Computed values

intermetallic MnPd4Al (space group Cmmm, No. 65) by DFT-r2SCAN -> average Mn Bader charge 0.90 e, average Pd Bader charge -0.69 e, average Al Bader charge 1.87 e